First-principles data

- ZrTiTe4 (P2/m), -2.4% biaxial strain in the (100) plane: HSE06+D3(BJ) computed E_gap 0.00 eV
- trinickel aluminide (Ni3Al) (I4/mmm): hybrid DFT (HSE06) computed E_gap 0.00 eV [experimental value: Ni3Al (phase not stated): band gap = 0 eV (metallic, no gap)]
- SrGa2P2 (P63/mmc): DFT-LDA (remark: doubtful: it includes the strain energy of another functional's geometry) formation energy per atom -0.69 eV atom⁻¹
- SrAt2 (P-3m1), on the lattice of CaAt2: HSE06+D3 bulk modulus K 16 GPa
- Hf2ZrSe4Te2 (Cm), at 8 GPa: r²SCAN+D3(BJ) longest Te bond length in the first coordination shell 2.831 Å, relative volume change -15.14 %
- Ti2Rh (I4/mmm): DFT (PBEsol) density of states within about 0.2 eV of the Fermi energy 0.476 states/eV per atom, mean Fermi speed 4.112 10⁵ m/s
- boron nitride (BN) (P-6m2): HSE06+BSE lowest direct exciton binding energy 0.655 eV, lowest optically allowed excitonic transition energy 5.144 eV, n(589 nm) with excitonic effects 2.181 [experimental value: BN (hexagonal, P63/mmc): exciton binding energy = 130 meV; BN (zinc blende, F-43m): refractive index = 2.1 (300 K, infrared)]
- Nb5CuAl4 (P4/mmm), +0.8% biaxial strain in the (110) plane: DFT-LDA density of states within about 0.2 eV of the Fermi energy 0.596 states/eV per atom